DFT results

silicon (Si), C interstitial next to the H interstitial, charge 0, C1 symmetry, local vibrational mode: the 3rd highest of 7, a bend or wag of H across its bond to C; PBEsol at r2SCAN's lattice; harmonic wavenumber (64-site cell, one k-point): 878 cm-1
m-hafnium oxide, O-site F next to the H interstitial, charge 0, at a 3-fold site of O, C1 symmetry, local vibrational mode: the 2nd highest of 3; r2SCAN meta-GGA; harmonic wavenumber: 1377 cm-1; harmonic wavenumber (D in place of the defect's H): 988 cm-1